Calculated properties

With r²SCAN+rVV10, we obtain for (cyclopentadienyl)tris(dimethylamido)hafnium adsorbed on a full inhibitor layer of bis(dimethylamino)dimethylsilane (bound by SiMe2(NMe2)2 + H* → SiC4H12N* + C2H7N; 2.1 per nm²), less one molecule per cell, on amorphous SiO2 with 4.1 OH per nm² (1.45 nm² cell) (remark: not checked against measurements; one patch of a glass that a learned potential made; the reference layer relaxed to a lower form; the slab has a lower form) an adsorption energy for molecular (undissociated) adsorption, negative if favourable of -0.88 eV.
With optB88-vdW//r²SCAN+rVV10, we obtain for tricarbonyl(trimethylenemethane)ruthenium adsorbed on a full inhibitor layer of aniline (bound by aniline + OH* → C6H6N* + H2O; 4.2 per nm²), less one molecule per cell, on amorphous HfO2 with 6.7 OH per nm² (1.19 nm² cell) (remark: not checked against measurements; one patch of a glass that a learned potential made) an adsorption energy for molecular (undissociated) adsorption, negative if favourable of -0.70 eV.
With optB88-vdW//r²SCAN+rVV10, we obtain for Mo(CO)6 adsorbed on W(110) (clean surface) (1.13 nm² supercell) (remark: not checked against measurements; the adsorbed molecule has a nearly broken bond) an adsorption energy for molecular (undissociated) adsorption, negative if favourable of -4.43 eV.
Calculations on tricarbonyl(cycloheptatriene)molybdenum adsorbed on a full inhibitor layer of butylphosphonic acid (bound by BuPO3H2 + OH* → PC4H10O3* + H2O; 5.4 per nm²), less one molecule per cell, on amorphous Al2O3 with 7.2 OH per nm² (1.11 nm² cell) with HSE06-D3(BJ)//r²SCAN+rVV10 (remark: not checked against measurements; one patch of a glass that a learned potential made; the reference layer relaxed to a lower form; the slab has a lower form) yield an adsorption energy for molecular (undissociated) adsorption, negative if favourable of -0.75 eV.
Calculations on tetrakis(dimethylamido)hafnium adsorbed on a full inhibitor layer of HCOOH (bound by HCOOH + NH2* → CHO2* + NH3; 4.3 per nm²), less one molecule per cell, on amorphous Si3N4 with 4.3 NH2 and 4.3 NH per nm² (1.16 nm² cell) with HSE06-D3(BJ)//r²SCAN+rVV10 (remark: not checked against measurements; one patch of a glass that a learned potential made; the slab has a lower form) yield an adsorption energy for molecular (undissociated) adsorption, negative if favourable of -1.12 eV.
With optB88-vdW//r²SCAN+rVV10, we obtain for RuO4 adsorbed on a full inhibitor layer of hexanethiol (bound by HexSH → C6H13S* + ½ H2; 5.7 per nm²) on Ru(0001) (clean surface) (1.57 nm² supercell) (remark: not checked against measurements; the adsorbed precursor is ionized, so this holds only at about one per cell) an adsorption energy for molecular (undissociated) adsorption, negative if favourable of -1.11 eV.
Calculations on tetrakis(dimethylamido)hafnium adsorbed on a full inhibitor layer of aniline (bound by aniline + OH* → C6H6N* + H2O; 2.7 per nm²), less one molecule per cell, on amorphous TiO₂ with 4.1 OH/nm² (1.46 nm² supercell) with r²SCAN+rVV10 (remark: not checked against measurements; one patch of a glass that a learned potential made) yield an adsorption energy for molecular (undissociated) adsorption, negative if favourable of -2.28 eV.
Calculations on tetrakis(dimethylamido)zirconium adsorbed on a full inhibitor layer of butanethiol (bound by BuSH → C4H9S* + ½ H2; 5.6 per nm²) on pristine (100) surface of TiN (1.78 nm² supercell) with rev-vdW-DF2//r²SCAN+rVV10 (remark: not checked against measurements; the reference layer relaxed to a lower form) yield an adsorption energy for molecular (undissociated) adsorption, negative if favourable of -0.49 eV.
With optB88-vdW//r²SCAN+rVV10, we obtain for tricarbonyl(trimethylenemethane)ruthenium adsorbed on Mo(110) (clean surface) (1.12 nm² supercell) (remark: not checked against measurements; the adsorbed molecule has a nearly broken bond) an adsorption energy for molecular (undissociated) adsorption, negative if favourable of -4.86 eV.
Calculations on MoCl5 adsorbed on a full inhibitor layer of butanethiol (bound by BuSH + OH* → C4H9S* + H2O; 3.1 per nm²) on amorphous Ta₂O₅ with 4.7 OH/nm² (1.27 nm² supercell) with rev-vdW-DF2//r²SCAN+rVV10 (remark: not checked against measurements; one patch of a glass that a learned potential made; other bonds change too; the slab has a lower form) yield an adsorption energy for molecular (undissociated) adsorption, negative if favourable of -1.25 eV.
With r²SCAN+rVV10, we obtain for MoCl5 adsorbed on a full inhibitor layer of butylphosphonic acid (bound by BuPO3H2 → PC4H10O3* + ½ H2; 5.4 per nm²), less one molecule per cell, on Cu(111) (clean surface) (1.48 nm² supercell) (remark: not checked against measurements; the adsorbed precursor is ionized, so this holds only at about one per cell; the reference layer relaxed to a lower form) an adsorption energy for molecular (undissociated) adsorption, negative if favourable of -1.43 eV.
With ωB97M-V//r²SCAN+rVV10, we obtain for HfCl4 adsorbed on a full inhibitor layer of bis(dimethylamino)dimethylsilane (bound by SiMe2(NMe2)2 + H* → SiC4H12N* + C2H7N; 2.3 per nm²) on hydroxylated monoclinic ZrO₂ (1̄11) surface with a bridging OH density of 4.5 nm⁻² (1.33 nm² supercell) (remark: not checked against measurements; the reference layer relaxed to a lower form) an adsorption energy for molecular (undissociated) adsorption, negative if favourable of -0.41 eV.